[HSE06] wurtzite GaN (space group P63mc), Cd on Ga's site next to In on Ga's site, charge 0, spin 1/2, about Cs symmetry, nucleus: Ga with 4 N at 1.89 to 1.95 Å, 3.91 Å from the atom with the most spin, mean of 2 alike (remark: the isotropic part lacks core polarization): principal ⁶⁹Ga hyperfine value (smallest in size) = -24.8 MHz, principal ⁶⁹Ga hyperfine value (middle in size) = -25.4 MHz, principal ⁶⁹Ga hyperfine value (largest in size) = -26.4 MHz